Computed values

PBEsol predicts that scandium aluminum nitride (Sc3AlN4) in Pmmm has a V/N of 10.6 Å3/atom.
r2SCAN+D3(BJ) predicts that BiSb3Se4Te2 in Pm has a V/N of 29.5 Å3/atom.
PBE gives potassium lithium gold sulfide (KLiAu2S2) in Amm2 a V/N of 26.6 Å3/atom.
PBE predicts that MgCdS2 in R-3m has a V/N of 19.4 Å3/atom.